Pd2Si (P-62m), dissolved Hf, element-rich limits at μi = μi(pure element) or where a vacancy formation energy reaches zero, other compounds neglected by DFT (r2SCAN) (remark: this method missed its lab check; this route is in doubt) → Q (V_Pd mechanism, equilibrium, Pd-rich, from the most stable site) 4.45 eV, equilibrium activation energy Q for diffusion via Pd vacancies in the Si-rich limit, measured from its lowest-energy site 1.76 eV